{"compound": "monoclinic hafnium dioxide", "system": "pair made of sulfur at the oxygen position and niobium at the hafnium position, charge -1, spin 1, on the O site with 3 Hf at a mean 2.08 Å, about C1 symmetry, nucleus: Hf with 6 O at 2.04 to 2.34 Å and 1 S at 2.37 Å, 4.41 Å from the atom with the most spin", "method": "DD-PBE0 on HSE06 geometries", "integrated spin magnetization in the atom's Voronoi volume [electrons]": 0.020}
{"compound": "4H-carborundum", "system": "pair made of gallium at the silicon position and chlorine at the carbon position, 4H polytype, charge -1, spin 1/2, on the hexagonal site of C and the hexagonal site of Si, about C1 symmetry, nucleus: Si with 4 C at 1.88 to 1.89 Å and 1 Si at 2.64 Å, 2.64 Å from the atom with the most spin", "method": "DD-PBE0 on HSE06 geometries", "integrated spin magnetization in the atom's Voronoi volume [electrons]": 0.055}
{"compound": "diamond cubic elemental silicon", "space_group": "Fd-3m", "system": "pair made of substitutional tellurium and substitutional gold, charge 0, spin 1/2, about Cs symmetry, nucleus: Au with 3 Si at 2.35 to 2.38 Å and 1 Te at 2.75 Å, part of the defect and with the most spin", "method": "HSE06 hybrid DFT", "integrated spin magnetization in the atom's Voronoi volume [electrons]": 0.194, "spin-up minus spin-down s occupation in the atom's PAW sphere [electrons]": -0.004, "p contribution to the site's PAW-sphere spin magnetisation [electrons]": 0.088, "d contribution to the site's PAW-sphere spin magnetisation [electrons]": 0.043}
{"compound": "zircon-type hafnium orthosilicate", "system": "pair made of fluorine at the oxygen position and fluorine at the oxygen position, charge +1, spin 1/2, about C2 symmetry, nucleus: O with 1 Si at 1.63 Å and 2 Hf at 2.13 to 2.31 Å, 3.22 Å from the atom with the most spin, mean of 2 alike", "method": "r²SCAN on HSE06 geometries", "remark": "this charge is never the stable one", "integrated spin magnetization in the atom's Voronoi volume [electrons]": 0.014}
{"compound": "monoclinic zirconium oxide", "system": "pair made of lanthanum at the zirconium position and chlorine at the oxygen position, charge -1, spin 1/2, on the O site with 3 Zr at a mean 2.09 Å, about C1 symmetry, nucleus: Zr with 7 O at 2.06 to 2.30 Å, 3.09 Å from the atom with the most spin", "method": "HSE06 hybrid DFT", "integrated spin magnetization in the atom's Voronoi volume [electrons]": 0.180, "spin-up minus spin-down s occupation in the atom's PAW sphere [electrons]": 0.011, "p contribution to the site's PAW-sphere spin magnetisation [electrons]": 0.001, "d contribution to the site's PAW-sphere spin magnetisation [electrons]": 0.125, "f component of the site's PAW-sphere spin magnetisation [electrons]": 0.001}
{"compound": "hexagonal La2O3", "space_group": "P-3m1", "system": "F on O's site next to a vacancy of O, charge -2, spin 3/2, on the O site with 6 La at a mean 2.73 Å and the O site with 4 La at a mean 2.39 Å, about Cs symmetry, nucleus: La with 6 O at 2.31 to 2.73 Å and 1 F at 2.96 Å, 3.83 Å from the atom with the most spin", "method": "PBEsol on HSE06 geometries", "remark": "the ground state is unsure", "integrated spin magnetization in the atom's Voronoi volume [electrons]": 0.151}
{"compound": "α-gallium(III) nitride", "system": "pair made of a beryllium interstitial defect and manganese at the gallium position, charge +2, spin 2, about Cs symmetry, nucleus: Ga with 4 N at 1.92 to 1.95 Å, 3.24 Å from the atom with the most spin, mean of 2 alike", "method": "r²SCAN on HSE06 geometries", "integrated spin magnetization in the atom's Voronoi volume [electrons]": 0.014}
{"compound": "HfZrO4", "space_group": "Pc", "system": "La on Hf's site next to interstitial H, polar orthorhombic phase, Hf and Zr in alternate (001) planes, charge -1, spin 1/2, about C1 symmetry, nucleus: Zr with 7 O at 2.03 to 2.30 Å, 3.53 Å from the atom with the most spin", "method": "r²SCAN on HSE06 geometries", "remark": "this charge is never the stable one", "integrated spin magnetization in the atom's Voronoi volume [electrons]": 0.008}
{"compound": "cubic yttrium(III) oxide", "space_group": "Ia-3", "system": "zinc at the yttrium position, charge 0, spin 1/2, on the Y site with 6 O at a mean 2.28 Å, about C1 symmetry, nucleus: Y with 6 O at 2.22 to 2.33 Å, 2.33 Å from the atom with the most spin", "method": "DD-PBE0 on HSE06 geometries", "remark": "a lower, rearranged state exists", "integrated spin magnetization in the atom's Voronoi volume [electrons]": -0.007}
{"compound": "wurtzite AlN", "space_group": "P63mc", "system": "Sc on Al's site next to a vacancy of N, charge 0, spin 1/2, about Cs symmetry, nucleus: Al with 4 N at 1.86 to 1.90 Å, 3.26 Å from the atom with the most spin, mean of 2 alike", "method": "DD-PBE0 on HSE06 geometries", "integrated spin magnetization in the atom's Voronoi volume [electrons]": 0.003}
{"compound": "rutile TiO2", "space_group": "P42/mnm", "system": "Ni on Ti's site, charge -2, spin 1, about D2h symmetry, nucleus: Ti with 6 O at 1.87 to 2.01 Å, 2.9 Å from the atom with the most spin, mean of 2 alike", "method": "DD-PBE0 on HSE06 geometries", "integrated spin magnetization in the atom's Voronoi volume [electrons]": 0.001}